The (010) surface of PbGe2F6 (C2/m) (6.9 Å film) was studied in HSE (remark: doubtful: it includes the strain energy of another functional's geometry), where its surface energy per unit area equals -0.1 J m-2. the PtPd$_{5}$GeSi$_{2}$(0 1 0) surface (Amm2) (11.2 Å film) was studied in SevenNet-l3i5 (machine-learned potential), where its surface energy per unit area equals 1.2 J m-2. The (110) surface of quaternary Heusler MnRhCoSn (F-43m) (6.4 Å film) was studied in r²SCAN (remark: doubtful), where its surface energy per unit area equals 1.7 J m-2. The (10-10) surface of InAl2P2As (P63mc) (10.4 Å film) was studied in r²SCAN, where its surface energy per unit area equals 0.7 J m-2. Within PBEsol+D3(BJ), the antifluorite magnesium germanide(1 1 1) surface (Fm$\bar{3}$m) (14.7 Å film) (remark: doubtful: it includes the strain energy of another functional's geometry) is found to have a surface energy per unit area of 0.9 J m-2. the Rh$_{5}$Zn(1 0 1) surface (P4/mmm) (7.8 Å film) was studied in HSE12s (remark: doubtful: it includes the strain energy of another functional's geometry), where its surface energy per unit area equals 2.2 J m-2. the CrPt$_{5}$(1 1 0) surface (P4/mmm) (3.8 Å film) was studied in GGA-PBEsol, where its surface energy per unit area equals 2.5 J m-2. Within SCAN+rVV10, the Y$_{3}$Pd$_{2}$Ga$_{3}$Ge(10$\bar{1}$0) surface (P$\bar{6}$2m) (6.4 Å film) (remark: doubtful: it includes the strain energy of another functional's geometry) is found to have a surface energy per unit area of 1.6 J m-2.